Computed values

alpha-quartz SiO2 in P3221, F on O's site next to Sn on Si's site, charge +1, C1 symmetry, atom: the defect's F, with 1 Si as neighbours by DFT (r2SCAN) → largest wavenumber from the one-atom partial Hessian (rest of the lattice frozen) 690 1/cm, second-highest vibrational wavenumber from the single-atom partial Hessian (all other atoms frozen) 231 1/cm, lowest vibrational wavenumber from the single-atom partial Hessian (all other atoms frozen) 220 1/cm
β-trisilicon tetranitride, oxygen–oxygen complex (O$_{\mathrm{i}}$–O$_{\mathrm{N}}$), charge -1, Cs symmetry, atom: the defect's O with the longer distance to its nearest Si, with 2 Si as neighbours by HSE06 at r2SCAN's lattice (remark: the structure may be metastable in r2SCAN) → largest wavenumber from the one-atom partial Hessian (rest of the lattice frozen) 879 1/cm
4H-SiC in P63mc, F on C's site next to Ti on Si's site, 4H polytype, charge -1, C1 symmetry, atom: the defect's F, with 1 Si and 1 Ti as neighbours by DFT (r2SCAN) → largest wavenumber from the one-atom partial Hessian (rest of the lattice frozen) 751 1/cm, second-highest vibrational wavenumber from the single-atom partial Hessian (all other atoms frozen) 229 1/cm, lowest vibrational wavenumber from the single-atom partial Hessian (all other atoms frozen) 222 1/cm
diamond cubic Si in Fd-3m, Bi on Si's site next to interstitial C, charge +1, Cs symmetry, atom: the defect's C, with 3 Si as neighbours by DFT (r2SCAN) → largest wavenumber from the one-atom partial Hessian (rest of the lattice frozen) 904 1/cm, second-highest vibrational wavenumber from the single-atom partial Hessian (all other atoms frozen) 833 1/cm, lowest vibrational wavenumber from the single-atom partial Hessian (all other atoms frozen) 182 1/cm
beta-Ga2O3 in C2/m, Be on Ga's site next to interstitial H, charge 0, at a 4-fold site of Ga, Cs symmetry, atom: the defect's H, with 1 O as neighbours by DFT (r2SCAN) → largest wavenumber from the one-atom partial Hessian (rest of the lattice frozen) 3566 1/cm, second-highest vibrational wavenumber from the single-atom partial Hessian (all other atoms frozen) 900 1/cm, lowest vibrational wavenumber from the single-atom partial Hessian (all other atoms frozen) 607 1/cm
α-Al2O3 in R-3c, Cl on O's site next to interstitial H, charge +2, C1 symmetry, atom: the defect's H, with 1 O as neighbours by DFT (r2SCAN) → largest wavenumber from the one-atom partial Hessian (rest of the lattice frozen) 3211 1/cm, second-highest vibrational wavenumber from the single-atom partial Hessian (all other atoms frozen) 1235 1/cm, lowest vibrational wavenumber from the single-atom partial Hessian (all other atoms frozen) 917 1/cm
anatase titania in #141, yttrium–nitrogen complex (YTi–NO), charge +1, C1 symmetry, atom: the defect's N, with 1 O, 2 Ti and 1 Y as neighbours by DFT (r2SCAN) → largest wavenumber from the one-atom partial Hessian (rest of the lattice frozen) 856 1/cm, second-highest vibrational wavenumber from the single-atom partial Hessian (all other atoms frozen) 631 1/cm, lowest vibrational wavenumber from the single-atom partial Hessian (all other atoms frozen) 254 1/cm
tetragonal hafnium orthosilicate (HfSiO$_{4}$) in #141, vacancy–fluorine complex (VO–FO), charge -2, Cs symmetry, atom: the defect's F, with 2 Hf, 1 O and 1 Si as neighbours by DFT (r2SCAN) → largest wavenumber from the one-atom partial Hessian (rest of the lattice frozen) 439 1/cm, second-highest vibrational wavenumber from the single-atom partial Hessian (all other atoms frozen) 346 1/cm, lowest vibrational wavenumber from the single-atom partial Hessian (all other atoms frozen) 186 1/cm
monoclinic indium gallium zinc oxide (InGaZnO$_{4}$) in #10, silicon–nitrogen complex (SiGa–NO), Ga and Zn ordered in rows, charge 0, C1 symmetry, atom: the defect's Si, with 3 O and 1 N as neighbours by DFT (r2SCAN) → largest wavenumber from the one-atom partial Hessian (rest of the lattice frozen) 634 1/cm, second-highest vibrational wavenumber from the single-atom partial Hessian (all other atoms frozen) 601 1/cm, lowest vibrational wavenumber from the single-atom partial Hessian (all other atoms frozen) 547 1/cm
zinc-blende SiGe, hydrogen in an interstitial position (H$_{\mathrm{i}}$), an ordered alloy, charge -1, C3v symmetry, atom: the defect's H, with 1 Si as neighbours by DFT (r2SCAN) → largest wavenumber from the one-atom partial Hessian (rest of the lattice frozen) 1420 1/cm, second-highest vibrational wavenumber from the single-atom partial Hessian (all other atoms frozen) 805 1/cm, lowest vibrational wavenumber from the single-atom partial Hessian (all other atoms frozen) 798 1/cm
monoclinic hafnium dioxide in #14, nitrogen–carbon complex (NO–CO), charge +3, at a 3-fold site of O, C1 symmetry, atom: the defect's C, with 1 N and 2 Hf as neighbours by DFT (r2SCAN) → largest wavenumber from the one-atom partial Hessian (rest of the lattice frozen) 1540 1/cm, second-highest vibrational wavenumber from the single-atom partial Hessian (all other atoms frozen) 444 1/cm, lowest vibrational wavenumber from the single-atom partial Hessian (all other atoms frozen) 309 1/cm
Si2N2O in Cmc21, F on O's site next to a vacancy of O, charge +1, C1 but nearly Cs symmetry, atom: the defect's F, with 2 Si as neighbours by RPBE at r2SCAN's lattice → largest wavenumber from the one-atom partial Hessian (rest of the lattice frozen) 446 1/cm
aluminium nitride (AlN), oxygen in an interstitial position (O$_{\mathrm{i}}$), charge -2, C3v symmetry, atom: the defect's O, with 3 Al as neighbours by HSE06 at r2SCAN's lattice → largest wavenumber from the one-atom partial Hessian (rest of the lattice frozen) 674 1/cm
monoclinic hafnium zirconate (HfZrO$_{4}$) in #7, strontium–carbon complex (SrHf–CO), polar orthorhombic phase, Hf and Zr in alternate (001) planes, charge +4, at a 3-fold site of O, C1 symmetry, atom: the defect's C, with 3 O, 1 Sr, 1 Hf and 1 Zr as neighbours by DFT (r2SCAN) (remark: the structure changed as it relaxed) → largest wavenumber from the one-atom partial Hessian (rest of the lattice frozen) 1339 1/cm, second-highest vibrational wavenumber from the single-atom partial Hessian (all other atoms frozen) 1249 1/cm, lowest vibrational wavenumber from the single-atom partial Hessian (all other atoms frozen) 768 1/cm
wurtzite GaN in P63mc, interstitial H, charge -1, C3v symmetry, atom: the defect's H, with 3 Ga as neighbours by DFT (r2SCAN) → largest wavenumber from the one-atom partial Hessian (rest of the lattice frozen) 1444 1/cm, second-highest vibrational wavenumber from the single-atom partial Hessian (all other atoms frozen) 1429 1/cm, lowest vibrational wavenumber from the single-atom partial Hessian (all other atoms frozen) 1229 1/cm
germanium (Ge), substitutional nitrogen (NGe), at the measured lattice, charge 0, Td symmetry, atom: the defect's N, with 4 Ge as neighbours by DFT (r2SCAN) (remark: the cell may be too small; may depend on the cell's size and k-points) → largest wavenumber from the one-atom partial Hessian (rest of the lattice frozen) 342 1/cm, second-highest vibrational wavenumber from the single-atom partial Hessian (all other atoms frozen) 341 1/cm, lowest vibrational wavenumber from the single-atom partial Hessian (all other atoms frozen) 340 1/cm